Calculated properties

When an O atom (bonded to 2 Ga and 2 Zn; 3.39 Å from the defect) at an O vacancy (charge 0; the missing O was bonded to 3 Ga; nearest metals Ga at 1.6 Å, Ga at 1.7 Å, Ga at 2.4 Å, Ga at 2.8 Å and Zn at 3.1 Å) in Ga-Zn-O in the amorphous phase (Ga:Zn at. ratio 2:1) is calculated with HSE06 on r2SCAN geometries (remark: such values missed their lab check; a learned potential made the glass; includes a lasting rearrangement of the glass), the ¹⁷O NMR quadrupolar coupling parameter C_Q is -3.61 MHz. We ran PBE0-D3(BJ)/SMD//B3LYP-D4 on the aqueous cleavage of the Si-O bond of Si(OH)2(O⁻)-OSiH3 (a cluster model of SiO2 in an alkali) by water (+3 explicit H2O, pure H2O, associative) (remark: this method missed its lab check) and found that its largest free energy barrier at 25 °C measured from the reactants or any preceding minimum is 59.9 kJ/mol and its log10(k_Eyring/s⁻¹) per bond at 25 °C in pure water is 2.3. When Rh on Ga's site in β-Ga2O3 (C2/m) (charge 0, on the Ga site with 6 O at 1.94 to 2.07 Å, atom: O with 3 Ga at 1.87 to 2.08 Å and 1 Rh at 2.02 Å, 2.0 Å from the defect) is calculated with PBEsol ΔSCF on r2SCAN geometries (remark: such values missed their lab check), the O 1s binding energy shift with respect to the corresponding site in the pristine bulk is 0.17 eV and the O 1s core-level binding energy shift relative to the average over O sites in the perfect crystal is 0.28 eV. We ran r2SCAN+rVV10//rev-vdW-DF2 on an adlayer of atomic C on Si-terminated TaSi2(10-12) (1.53 nm² cell) (remark: not checked against measurements; the surface itself rearranges) and found that its ΔEf per adsorbate at 0.7 nm^-2 vs. CH4(g) and H2(g), mean is 2.09 eV, its ΔEf per adsorbate at 2.0 nm^-2 vs. CH4(g) and H2(g), mean is 2.05 eV, its ΔEf per adsorbate at 3.9 nm^-2 vs. CH4(g) and H2(g), mean is 2.08 eV, its ΔEf per adsorbate at 5.9 nm^-2 vs. CH4(g) and H2(g), mean is 2.13 eV and its ΔEf per adsorbate at 10.5 nm^-2 vs. CH4(g) and H2(g), mean is 2.29 eV. We ran PBE0-D3(BJ)//ωB97X-D3(BJ) on the gas-phase dissociative electron attachment e⁻ + Cu(dmap)2 → Cu(dmap) + dmap⁻ (dmap: 1-dimethylamino-2-propoxo) (remark: not checked against measurements) and found that its thermochemical threshold at 0 K is 2.02 eV. We ran ωB97M-V//ωB97X-D3(BJ) on dissociative electron ionisation of an isolated CFBrI2 molecule into CFI2⁺, atomic bromine and 2 outgoing electrons and found that its thermochemical threshold at 0 K is 10.08 eV. We ran r2SCAN+rVV10 on the reaction acetone → C3H5O* + H* (as an enolate) on amorphous Al2O3 with 7.2 OH/nm² (1.11 nm² supercell) (remark: this method missed its lab check on barriers; a lower path may exist; one patch of a glass that a learned potential made; other bonds change too; the slab has a lower form) and found that its apparent barrier (transition state vs. separated reactants) is -0.05 eV. We ran rev-vdW-DF2 on the dissociation of adsorbed CH3N into adsorbed CH3 and N on the Co/Si-terminated CoSi(100) surface and found that its C-N bond length in the transition state (breaking bond) is 2.00 Å, its imaginary frequency of the transition state (magnitude, rigid slab) is 562 1/cm, its Bader charge on the adsorbate in the transition state (net) is -1.61 e and its ΔZPE‡ (forward) is -0.11 eV. We ran rev-vdW-DF2 on the reaction HI* → H* + I* on Al-terminated θ-CuAl2(001) precovered with 10.9 F per nm² (surface cell area 1.46 nm²) (remark: this method missed its lab check on clean surfaces' barriers; the layer has a lower arrangement that the search missed; the surface itself rearranges; counts from the reactant's rearranged layer; the top may be too high, as its layer is in a higher form than the reactant's; the search may have missed a lower arrangement of the layer; may include a further rebuilding of the surface; any barrier to entering the layer is left out; only an estimate, as no saddle converged; the top lies below the separated reactants or products) and found that its apparent activation energy relative to the gas-phase reactant is -0.06 eV. We ran PBEsol + Boltzmann transport with a constant relaxation time on MgLu2Ge2 (P4/mbm, No. 127) (after r2SCAN structural relaxation) (remark: the same calculation in r2SCAN missed its lab check on Hall coefficients for a constant mean free path) and found that its ordinary low-field Hall coefficient RH for B ∥ a at 295 K (negative for electrons) is 0.712 ×10⁻¹⁰ m³/C, its low-field ordinary Hall coefficient RH at 295 K for B ∥ c is 14.1 ×10⁻¹⁰ m³/C and its ordinary RH at 295 K (low-field limit, directional average, negative if electron-like) is 5.18 ×10⁻¹⁰ m³/C. When a Cl atom (in Cl3H2HfO3Zr; bonded to Zr; accepting an H bond from O; one of 3 alike) of the adsorbed product of the step Hf-O-H* + ZrCl4 → Hf-O-ZrCl3* + HCl (earlier: HfCl4 binds at O-H and loses Cl as HCl, then H2O replaces the grafted group's Cl with OH, releasing HCl (three times)) on hydroxylated α-cristobalite SiO2(101) (single silanols, 4.9 OH/nm²) (coverage 0.61 × 10¹⁴ cm⁻²) is calculated with HSE06 ΔSCF on r2SCAN+rVV10 geometries (remark: its lab check passed, but had no case like this; the product may have lower forms), the Cl 2p3/2 BE (vs. E_vac of the adsorbate-free surface, one-point calibration to experiment) is 204.61 eV. We ran r2SCAN+rVV10 on the etch step (*N)2(*NH)Si(NH2) + HF(g) → (*N)2SiF(NH2)···*NH2 (HF adding across the Si-N back bond (to *NH)) on amorphous Si3N4 slab bearing 4.3 NH2 and 4.3 NH per square nanometer of surface (at the Si that starts bonded to N at 1.71, N at 1.71, N at 1.81 and N at 1.85 Å, 1.16 nm² cell) (remark: its edge-sharing tetrahedra may be unusually reactive; one patch of a glass that a learned potential made; one site of one small amorphous model; other bonds change too; the surface is metastable, as it has a lower form) and found that its zero-point vibrational energy (ZPVE) contribution to the reaction energy from isolated reactants to product is 0.14 eV. When the reaction Si-N + H2O → Si-OH + H-N of one molecule with one Si-N bond in a-Si2N2O (at one 1.75 Å bond picked as typical, with the attacked Si bonded to 1 O and 3 N, and the leaving N to 3 Si at angles of 87° and 134° to the bond, with the molecule beside it, before it reacts) is calculated with r2SCAN+rVV10 (remark: a learned potential made the glass; other bonds change too), the Bader atomic charge Q of the attacked silicon centre is 3.13 e, the net atomic charge of the leaving N from Bader analysis is -2.26 e, the Bader effective charge of the O atom originating from the molecule is -1.46 e and the Bader charge on the transferred H atom is 0.61 e. When a pair of neutral K and Br atoms in vacuum (ΔE = E_pair − ΣE_atom, lowest electronic state identified) is calculated with scalar-relativistic CCSD(T) (remark: not checked against measurements), the interaction potential at an internuclear distance of 0.9 Å is 192.7 eV, the interaction potential at an internuclear distance of 1 Å is 129.6 eV, the interaction potential at an internuclear distance of 1.1 Å is 86.94 eV, the interaction potential at an internuclear distance of 1.2 Å is 58.79 eV, the interaction potential at an internuclear distance of 1.3 Å is 40.99 eV and the interaction potential at an internuclear distance of 1.4 Å is 29.65 eV. When rock salt Al0.75Sc0.25N with Ca on 12.5% of the cation sites and compensating vacancies on 4.17% of the N sites (stress-free, one quasi-random Al30Sc12Ca6N46 cell) is calculated with r2SCAN+rVV10, the mean Bader net atomic charge on aluminum is 2.51 e, the mean Bader net atomic charge on scandium is 1.88 e, the mean Bader net atomic charge on calcium is 1.37 e and the mean Bader net atomic charge on nitrogen is -2.30 e. When the gas-phase ion-pair dissociation e⁻ + VO2Br → VO2⁺ + Br⁻ + e⁻ is calculated with PBE0-D3(BJ)//ωB97X-D3(BJ) (remark: not checked against measurements), the thermochemical threshold at 0 K is 9.05 eV. When an isolated pair of neutral K and Sr atoms (lowest electronic state found, relative to the separate atoms) is calculated with scalar-relativistic MP2 (remark: not checked against measurements), the interaction potential at an internuclear distance of 4 Å is 0.072 eV. When a C atom (in C2H6N; bonded to 3 H and N; one of 2 alike) of reacted Sn(NMe2)4 (split into C6H18N3Sn (on Si) and C2H6N (on Si)) on Si(100)-(2×1):H with H–Si–Si–H dimers (coverage 0.85 × 10¹⁴ cm⁻²) is calculated with r2SCAN ΔSCF on r2SCAN+rVV10 geometries (remark: not checked against measurements; other products may be lower), the carbon 1s binding energy minus that of carbon bonded to 3 hydrogen atoms and one nitrogen atom in gaseous Sn(NMe2)4 is -1.17 eV, the C 1s core-level shift in the initial-state approximation, referenced to C bonded to 3 H and N in gaseous tetrakis(dimethylamino)tin is 0.41 eV and the final-state (screening) part of the C 1s shift (relative to C bonded to 3 H and N in gaseous Sn(NMe2)4) is -1.58 eV. We ran hybrid DFT (HSE06) on N on O's site in amorphous In-Ga-Zn oxide (In:Ga:Zn = 2:3:1) (mean over 7 sites with 1 In + 2 Ga around the defect's anion, Fermi level at the conduction band minimum, against ½N2 and ½O2) (remark: a learned potential made the glass; not checked against measurements, and a related check on crystals missed; a single hole may be bound too weakly) and found that its formation energy of the defect in the 0 charge state is 4.68 eV. When vacant O site in amorphous InGaZnO4 (3 K/ps quench) (168-atom model no. 2) is calculated with HSE06 + transition-state theory with r2SCAN prefactors (remark: a learned potential made the glass; not checked against measurements; corrected for the glass's own relaxation), the log D (base 10, D in cm²/s) for the +2 charge state at 100 °C is -20.6, the log D (base 10, D in cm²/s) for the +2 charge state at 200 °C is -16.1, the log D (base 10, D in cm²/s) for the +2 charge state at 300 °C is -13.2 and the log D (base 10, D in cm²/s) for the +2 charge state at 400 °C is -11.2. We ran r2SCAN+rVV10 on Ni-doped tetragonal (P42/nmc) Hf0.5Zr0.5O2 with Ni on 9.38% of cation sites and compensating vacancies on 4.69% of O sites (no applied stress, one SQS realization with cell contents Zr15Hf14Ni3O61) (remark: this method missed its lab check; the tetragonal cell is distorted, and is tetragonal only on average) and found that its relative energy with respect to the ferroelectric Pca2_1 phase is -18.0 meV per formula unit. We ran optB88-vdW//r2SCAN+rVV10 on the reaction O-H* + RuCp2 → O-Ru(C5H5)* + CpH (RuCp2 = bis(cyclopentadienyl)ruthenium) on TiN(111), with a full layer of O in the places of the next N, and H on one O in three (0.93 nm² cell) (remark: r2SCAN+rVV10 missed its lab check on barriers; the path was followed in a higher electronic state) and found that its activation barrier from the adsorbed state is 2.17 eV and its apparent barrier (transition state vs. separated reactants) is 1.16 eV. We ran scalar-relativistic r2SCAN on a pair of neutral Co and Zr atoms in vacuum (lowest electronic state located, positive if the negative end points away from Zr) and found that its net electric dipole at a pair distance of 0.25 Å is 1.77 D, its net electric dipole at a pair distance of 0.3 Å is 5.15 D, its net electric dipole at a pair distance of 0.35 Å is 4.30 D, its net electric dipole at a pair distance of 0.4 Å is 2.66 D, its net electric dipole at a pair distance of 0.45 Å is 1.56 D and its net electric dipole at a pair distance of 0.5 Å is 0.93 D. When Ru on Ga's site in wurtzite GaN (P63mc) (in the growth that favours it most, with chemical potentials relative to the elements of -0.79 eV for Ru and -0.27 eV for Ga) is calculated with r2SCAN with HSE06 band edges (remark: an unsure finite-size correction; not checked against measurements), the E_form at the VBM (q = +3) is 1.88 eV.